First-principles data

ordered W0.25Mo0.75S0.5Te1.5 [Imm2, No. 44], +0.5% biaxial strain in the (010) plane by r2SCAN+rVV10 => mean electron mass 0.60 m_e
post-perovskite MgGeO3 by DFT-PBEsol => mean electron mass 0.28 m_e
Mg2LaTaO6 [C2/m, No. 12] by DFT-PBEsol => mean electron mass 0.56 m_e
elpasolite Cs2NaYBr6 [Fm-3m], +0.8% biaxial strain in the (001) plane by BLYP (remark: doubtful) => mean electron mass 1.68 m_e
Cu4Al2InBS8 [C2], +1% biaxial strain in the (001) plane, other dimensions held by DFT-PBEsol => mean electron mass 0.19 m_e
fcc Ar by rVV10 => mean electron mass 0.53 m_e; vs measured: electron mass = 0.5 m_e (solid, from Wannier series of Xe impurity, impurity exciton spectra)
Mg2YPO6 [R3] by DFT-r2SCAN => mean electron mass 1.26 m_e
Sr2LaTaO6 [R-3, No. 148], on the lattice of Ca2LaTaO6 by mBJ => mean electron mass 1.35 m_e
brownmillerite Sr2In2O5 [Ima2], +0.8% biaxial strain in the (100) plane by DFT-r2SCAN => mean electron mass 0.32 m_e
Sn3S4Se2, free-standing 2D crystal, +3% biaxial strain in its plane by DFT-PBEsol (remark: doubtful) => mean electron mass 0.37 m_e
KCdCO3H [P-6m2, No. 187] by vdW-DF-cx => mean electron mass 0.34 m_e
SrTlO6Br [P312, No. 149], on the lattice of SrTlO6I by MS2 => mean electron mass 0.42 m_e
Mg2ZrPbO6 [R3, No. 146], +2% biaxial strain in the (0001) plane by DFT-PBEsol => mean electron mass 0.49 m_e
Mg6GeO8 [Fm-3m, No. 225], +0.8% biaxial strain in the (001) plane by DFT-HSE06 => mean electron mass 0.36 m_e
C7H6ClN3O4S2 [P1, No. 1], +0.5% biaxial strain in the (001) plane by rVV10 (remark: doubtful: the k-points may have missed a band edge, or a crossing of bands) => mean electron mass 4.22 m_e
TiSn2S4Se2 [P-3m1] by rev-vdW-DF2 (remark: doubtful: the gap is so narrow that the bands may be inverted) => mean electron mass 0.80 m_e
Mn2GeSe4 [I-42m, No. 121] by HSE12s => mean electron mass 0.57 m_e
ordered KTa0.5Nb0.5O3 [Cm, No. 8], -1% uniaxial strain along [001] by DFT-HSE06 => mean electron mass 0.47 m_e
Na2ZnSiTe4 [I-4, No. 82] by DFT-HSE06 => mean electron mass 1.35 m_e
C6H3Cl3 [C2/c, No. 15], at 3 GPa by HSEsol => mean electron mass 2.38 m_e
AgNaIn2S4 [I-42m, No. 121] by DFT-HSE06 => mean electron mass 0.22 m_e
Cs2InBr5 [P4/mmm, No. 123] by DFT (LDA) => mean electron mass 0.67 m_e
CdInGaGeN4 [I-4, No. 82], -2% uniaxial strain along [100] by MS0 => mean electron mass 0.09 m_e
Cu4ScInAl2S4Se4 [C2, No. 5], +1% biaxial strain in the (100) plane by DFT-PBEsol => mean electron mass 0.15 m_e
Cs4Li3AgTi2Te8 [C2, No. 5], -2% biaxial strain in the (001) plane by DFT-PBEsol => mean electron mass 1.38 m_e
Pb4ZnS4Se [R3m] by DFT-r2SCAN => mean electron mass 0.90 m_e
C16H12O2Se9 [P-1] by r2SCAN+D3(BJ) (remark: doubtful) => mean electron mass 7.01 m_e
B7As3Sb4 [R3, No. 146], -3.6% biaxial strain in the (0001) plane, other dimensions held by DFT-r2SCAN => mean electron mass 0.33 m_e
CdSnSi2O7 [C2, No. 5] by DFT-PBEsol => mean electron mass 0.35 m_e
C4H12Br4FeAs [F-43m, No. 216], +4.5% shear strain between [001] and [110] by HSE06+D3 (remark: doubtful: the result may have an error that comes from the set-up or the analysis) => mean electron mass 3.37 m_e
KRb3Li4Te4 [I4mm], -1.5% biaxial strain in the (001) plane, other dimensions held by GLLB-SC => mean electron mass 0.29 m_e
ordered Hg0.2Zn0.8Se0.2Te0.8 [Cm, No. 8], at 6 GPa by DFT-r2SCAN => mean electron mass 0.11 m_e